Calculated properties

At the r²SCAN + T-matrix and Boltzmann transport level, a tin-on-carbon substitution in zinc-blende SiC (1 × 10^20 defects per cm^3, each with charge +2 and 2 unpaired electrons, no phonon scattering by free carriers) (remark: this method missed its lab check on dopants that give free carriers; the defect's scattering is probably a little low; leaves out scattering by the defect's spin or reorientation; may not be converged in the phonon mesh; rough, as its electronic state depends on the k-points) shows a 300 K lattice thermal conductivity with phonon MFPs boundary-limited to 20 nm of 26.0 W m⁻¹ K⁻¹, a 300 K lattice thermal conductivity with phonon MFPs boundary-limited to 100 nm of 49.7 W m⁻¹ K⁻¹ and a 300 K lattice thermal conductivity with phonon MFPs boundary-limited to 1000 nm of 72.2 W m⁻¹ K⁻¹.
According to HSE06 (partly with r²SCAN force constants) + T-matrix and Boltzmann transport, an arsenic-on-oxygen substitution in baddeleyite-type HfO2 (O_3c site, defect charge +1, As relaxed to an interstitial-like position next to the vacated site, without scattering by free carriers, averaged over x, y and z) (remark: the same calculation in r2SCAN missed its lab check on dopants that give free carriers; the defect's scattering is probably a little low; the host's anharmonic force constants fit less well than usual) has a lattice thermal conductivity κL (300 K, 1e17 defects/cm³) of 13.0 W m⁻¹ K⁻¹, a kL (300 K, defect conc. 1e18 cm⁻³) of 13.0 W m⁻¹ K⁻¹, a κ_lat(300 K) at a defect concentration of 1×10¹⁹ cm⁻³ of 12.4 W m⁻¹ K⁻¹, a kph (300 K, defect conc. 1e20 cm⁻³) of 9.36 W m⁻¹ K⁻¹ and a phonon thermal conductivity at 300 K and a defect density of 1 × 10²¹ cm⁻³ of 4.52 W m⁻¹ K⁻¹.
At the r²SCAN + T-matrix and Boltzmann transport level, the magnesium interstitial in α-Ga2O3 (space group R-3c, No. 167) (defects of charge +2 at 1×10²⁰ cm⁻³, no scattering by free electrons or holes, mean over crystal directions) (remark: this method missed its lab check on dopants that give free carriers; the defect's scattering is probably a little low) shows a 300 K lattice thermal conductivity with phonon MFPs boundary-limited to 20 nm of 5.09 W m⁻¹ K⁻¹, a 300 K lattice thermal conductivity with phonon MFPs boundary-limited to 100 nm of 7.54 W m⁻¹ K⁻¹ and a 300 K lattice thermal conductivity with phonon MFPs boundary-limited to 1000 nm of 11.1 W m⁻¹ K⁻¹.
According to r²SCAN + T-matrix and Boltzmann transport, a carbon-on-oxygen substitution in monoclinic ZrO2 (space group P21/c, No. 14) (O_3c site, defect charge -2, N_def = 1×10²⁰ cm⁻³, scattering by carriers omitted, directional average) (remark: this method missed its lab check on dopants that give free carriers; the host's anharmonic force constants fit less well than usual) has a LTC at 300 K with the defect modelled solely by its mass difference ΔM of 10.8 W m⁻¹ K⁻¹.
At the PBEsol (partly with r²SCAN force constants) + T-matrix and Boltzmann transport level, a boron-on-phosphorus substitution in zinc-blende AlP (space group F-43m, No. 216) (neutral charge state, spin moment 2 μB, defect density 1×10²⁰ cm⁻³) (remark: the same calculation in r2SCAN missed its lab check; leaves out scattering by the defect's spin or reorientation; rough, as its electronic state depends on the k-points) shows a LTC at 300 K with the defect modelled solely by its mass difference ΔM of 73.3 W m⁻¹ K⁻¹ and a lattice thermal conductivity at 300 K with defect scattering from force-constant changes only of 35.7 W m⁻¹ K⁻¹.
According to HSE06 (partly with r²SCAN force constants) + T-matrix and Boltzmann transport, the iron interstitial in wurtzite ZnO (orientation-averaged, defect charge +2, spin moment 4 μB, concentration 1·10²⁰ cm⁻³, neglecting scattering by free electrons and holes) (remark: the same calculation in r2SCAN missed its lab check on dopants that give free carriers; the defect's scattering is probably a little low; leaves out scattering by the defect's spin or reorientation) has a 300 K lattice thermal conductivity with phonon MFPs boundary-limited to 20 nm of 8.04 W m⁻¹ K⁻¹, a 300 K lattice thermal conductivity with phonon MFPs boundary-limited to 100 nm of 13.3 W m⁻¹ K⁻¹ and a 300 K lattice thermal conductivity with phonon MFPs boundary-limited to 1000 nm of 19.9 W m⁻¹ K⁻¹.
According to PBEsol (partly with r²SCAN force constants) + T-matrix and Boltzmann transport, the chromium interstitial in zinc-blende GeSi (ordered model, q = +1, spin moment 5 μB, without phonon-carrier scattering, n_def = 1×10²⁰ cm⁻³) (remark: the same calculation in r2SCAN missed its lab check on dopants that give free carriers; leaves out scattering by the defect's spin or reorientation; the real, disordered material conducts heat much less well) has a 300 K lattice thermal conductivity with phonon MFPs boundary-limited to 20 nm of 7.66 W m⁻¹ K⁻¹, a 300 K lattice thermal conductivity with phonon MFPs boundary-limited to 100 nm of 16.0 W m⁻¹ K⁻¹ and a 300 K lattice thermal conductivity with phonon MFPs boundary-limited to 1000 nm of 29.8 W m⁻¹ K⁻¹.
At the HSE06 (partly with r²SCAN force constants) + T-matrix and Boltzmann transport level, substitutional barium in diamond cubic Si (charge state +1, 1 unpaired electron, off-center Ba, free-carrier scattering neglected, defect concentration 1×10²⁰ cm⁻³) (remark: the same calculation in r2SCAN missed its lab check on dopants that give free carriers; leaves out scattering by the defect's spin or reorientation; from a small supercell, whose images affect the defect strongly; rough, as an atom is too loosely held to be harmonic) shows a LTC at 300 K with the defect modelled solely by its mass difference ΔM of 73.6 W m⁻¹ K⁻¹ and a lattice thermal conductivity at 300 K with defect scattering from force-constant changes only of 42.5 W m⁻¹ K⁻¹.